DFT results

H-covered Ge(110) with one adatom bound to each topmost Ge, etch step (*Ge)(*GeH)2GeF + F2(g) → (*GeH)2GeF2 + *GeF (F2 breaking the Ge-Ge back bond), cell area 1.36 nm² by r²SCAN+rVV10 → r(Ge–F) of the shorter new bond in the product 1.74 Å, new Ge–F bond length in the final state, longer of the two 1.81 Å